HSE06 gives a nitrogen-on-silicon antisite in beta-silicon nitride (total spin moment of 0 μB in the -1 charge state and 1 μB in the -2 charge state) a generalized coordinate change ΔQ, charge states -1/-2 of 1.20 amu^½ Å and a largest single-atom relaxation between charge states -1 and -2 of 0.23 Å. rev-vdW-DF2 gives SiI(CH$_{3}$)$_{2}$_ads on molybdenum (110) (remark: some starts fell apart, so it may be short-lived) a nearest surface Mo distance from adsorbate I of 2.85 Å, a maximum C-Si bond length within the adsorbate of 1.93 Å and an intra-adsorbate Si–I bond length of 2.88 Å. RPBE//rev-vdW-DF2 predicts that BC/NiSi(111) with mixed Ni/Si termination (remark: the same calculation in rev-vdW-DF2 missed its lab check) has a ΔE$_{form}$ with BH$_{3}$, CH$_{4}$ and H$_{2}$ gases as the energy reference of 1.43 eV. r2SCAN predicts that annealed hcp Ru(10$\bar{1}$0) surface with 4.3 randomly deposited Cl atoms per nm² (mean of 2 samples, cut with its top layer 0.78 Å above the next, 92 Å² surface cell) has an avg. Ru-Cl bond length, deposit–substrate of 2.40 Å.